Simulation summary

triclinic CuInSnTe₃Se (P1)
functional: PBE0-1/3
calculated energy gap: 2.36 eV

GaAl5P6 (P-4m2), at 2 GPa
functional: evGW@r²SCAN
calculated energy gap: 2.47 eV

tetragonal WPt₃In₂ (P4/mmm), lattice parameters set to WNi₃In₂ values
functional: hybrid DFT (HSE06)
calculated energy gap: 0.00 eV

cubic CuAu₃I₄ (P4̄3m)
functional: hybrid DFT (HSE06)
calculated energy gap: 1.12 eV

tetragonal YRhAl₅ (P4/mmm)
functional: vdW-DF-cx
calculated energy gap: 0.00 eV

Mg4NbBiN6 (Cm)
functional: B3LYP
calculated energy gap: 2.97 eV

rhombohedral MgZnSe₂ (R3m), biaxially strained by -3.6% in the (0001) plane
functional: MGGAC
calculated energy gap: 3.16 eV

rhombohedral Ga₄AlN₄Sb (R3m)
functional: HSE12s
calculated energy gap: 0.00 eV

InGa3PSb2As (Pmm2), -3% uniaxial strain along [001], other dimensions held
functional: M06-SX
calculated energy gap: 0.72 eV

CaCu2SeS (C2/m)
functional: r²SCAN-L
calculated energy gap: 1.13 eV

rhombohedral Cu₄SnP₁₀ (R3m)
functional: HSE12s+SOC
calculated energy gap: 1.05 eV

rhombohedral La₃BiO₆ (R3̄)
functional: DD-RSH-CAM
calculated energy gap: 4.70 eV

NaLiSrBr4 (Cm)
functional: TASK
calculated energy gap: 7.21 eV

tetragonal In₂CdF₄ (I4/mmm), biaxially strained by +1.2% in the (001) plane
functional: PBEsol0
calculated energy gap: 1.86 eV

trigonal SnPbGe₂Te₆ (P312)
functional: HSE12s+SOC
calculated energy gap: 0.00 eV

tetragonal Mo₂RuIr₅Al₄ (I4/mmm), +1.6% [100] uniaxial strain, lateral dimensions fixed
functional: DFT (r2SCAN)
calculated energy gap: 0.00 eV

La2ScInO6 (R-3), on the lattice of La2AlInO6
functional: SCAN
calculated energy gap: 5.09 eV

KNaTiF6 (P312), +3% biaxial strain in the (10-10) plane, other dimensions held
functional: GW (G₀W₀@r²SCAN)
calculated energy gap: 9.90 eV

Cl3F (Cmc21), at 8 GPa
functional: HSE06+D3
calculated energy gap: 3.68 eV

orthorhombic Al₂NP (Pmn2₁), biaxially strained by +1.5% in the (001) plane
functional: GW (G₀W₀@r²SCAN)
calculated energy gap: 1.48 eV

CaPbTe2 (P4/mmm), on the lattice of CaSnTe2
functional: hybrid DFT (HSE06)
calculated energy gap: 1.34 eV

tetragonal Ca₃BeN₂O (P4/mmm), lattice parameters set to Sr₃BeN₂O values
functional: hybrid DFT (HSE06)
calculated energy gap: 1.69 eV

La2Hf2O7 (C2/m), on the lattice of La2Ti2O7
functional: DFT (LDA)
calculated energy gap: 3.51 eV
measured: La2Hf2O7 (pyrochlore, Fd-3m): optical gap = 5.55 eV (film, indirect, annealed at 950 C, transmittance Tauc plot)

CdCu2ZnO4 (P-42m)
functional: hybrid DFT (HSE06)
remark: doubtful
calculated energy gap: 2.04 eV